Pt₂SnS₃Se₃ (space group P3m1) by rVV10 -> elastic constant C33 36.14 GPa, elastic constant C44 14.70 GPa, Poisson's ratio (Hill average) 0.266
cubic PbTiO3 (space group Pm-3m) by DFT (PBEsol) (remark: doubtful) -> mean electron effective mass 0.64 electron masses
C4O6 (space group P21/c) by PBEsol0 -> calculated band gap 5.61 eV
K2PbMnV2O8 (space group P-3m1) by PET-OMat-S (machine-learned potential) -> lowest optical phonon at the zone centre (negative if imaginary) -58.57 cm⁻¹
ZnCd₅S₂Te₄ (space group Cm) by MN15 -> calculated band gap 2.32 eV
Sn₄VS₄Se₆ (space group P3m1) by PET-OMat-S (machine-learned potential) (remark: doubtful: it includes the strain energy of another functional's geometry) -> formation energy -0.37 eV per atom
PtCeSi (space group I4₁md) by SevenNet-0 (machine-learned potential) -> volume 21.0 Å³ per atom
YCdAl4 (space group F-43m) by mBEEF -> calculated band gap 0.00 eV
TlInH₆ (space group Fm3̄m) by DFT-LDA -> elastic Debye temperature 300.1 K
sodium monouranate (space group Cmmm) by r2SCAN meta-GGA -> formation energy -2.76 eV per atom [measured: Na2UO4 (β): formation enthalpy -1884.6 kJ/mol (298.15 K, solution calorimetry)]
Cu3Co4Si (space group I4/mmm) by PET-OMat-S (machine-learned potential) -> formation energy 0.02 eV per atom
ZnCd₂Mg₂Te₅ (space group Cm) by DFT (PBEsol) -> hole mass (harmonic mean over directions) 0.278 m_e
Ba2Mo2PO5 (space group P4/mmm) by r2SCAN meta-GGA -> density of states within about 0.2 eV of the Fermi level 0.257 states/eV per atom
Cu₃AgMo₂Nb₂ (space group P4mm), +0.8% biaxial strain parallel to (001) by r2SCAN meta-GGA -> strain normal to the (001) plane -0.643 %
InTi₄As₃ (space group P6₃/mmc) by HSE06 hybrid DFT -> calculated band gap 0.00 eV
Sn₃AuNi₃ (space group Cm) by MACE-MPA-0 (machine-learned potential) (remark: without LO-TO splitting) -> highest zone-center phonon frequency 221 cm⁻¹
dimorphite (tetraarsenic trisulfide) (space group Pnma), -0.5% biaxial strain parallel to (001) by mBEEF -> hole mass (harmonic mean over directions) 2.285 m_e
C₈H₁₂O₄ (space group P1̄) by HSE06+D3(BJ) (remark: doubtful) -> mean electron effective mass 4.31 electron masses
Ge₆SSe₃Te₂ (space group P3m1) by DFT (PBEsol) -> formation energy -0.20 eV per atom
Ga₃InZn₄Zr₈ (space group Immm) by r2SCAN meta-GGA -> density of states within about 0.4 eV of the Fermi level 0.659 states/eV per atom
TaYMgBaO₆ (space group F4̄3m) by AM05 (remark: doubtful: it includes the strain energy of another functional's geometry) -> formation energy -3.00 eV per atom
Ti₂YN₃ (space group I4/mmm) by PET-OMAD-S (machine-learned potential) -> volume 11.0 Å³ per atom
ZnAsP (space group I2₁2₁2₁) by mBEEF -> formation energy -0.12 eV per atom
AlBi₂TiO₆ (space group R3) by r2SCAN meta-GGA -> density of states within about 0.2 eV of the Fermi level 0.265 states/eV per atom
PtSnVTe₆ (space group Cm) by r2SCAN meta-GGA -> formation energy -0.33 eV per atom
AgIn₂Sb (space group Amm2) by PET-OMat-S (machine-learned potential) -> volume 30.3 Å³ per atom
Zn₂Ni₄Ti₃Hf₃ (space group I4/mmm), 100% unlike-species pairs, I4/mmm ordering by r2SCAN meta-GGA -> density of states within about 0.4 eV of the Fermi level 1.082 states/eV per atom
CeNiSi (space group I41md) by DFT (PBEsol) -> formation energy -0.72 eV per atom
PbGe₃C₂ (space group P3m1) by DFT (PBEsol) (remark: doubtful) -> density of states within about 0.2 eV of the Fermi level 0.148 states/eV per atom
Ni₄PdCo (space group Pm) by HSE06 hybrid DFT -> net magnetic moment 0.99 μB per atom
GaAlRh₂Ir₂Ca₄ (space group C2) by DFT (PBEsol) -> lattice constant a 9.723 Å, lattice constant b 5.677 Å, lattice constant c 7.915 Å, density 7.053 g/cm³, mean distance to the nearest neighbour 2.686 Å, β of the conventional cell 114.0 °
Cu₅Sn₂S₇ (space group C2), +2.4% biaxial strain parallel to (100) by DFT (PBEsol) -> density of states within about 0.4 eV of the Fermi level 0.371 states/eV per atom, energy relative to the unstrained cell 5.976 meV/atom, mean in-plane stress, positive in tension 2.138 GPa